Computed values

## orthorhombic AgPS [Pnma, #62]
r2SCAN meta-GGA results
computed band gap: 0.36 eV

## La3TaO7 [P-1]
r2SCAN meta-GGA results
remark: without LO-TO splitting
top optical phonon: 832 cm-1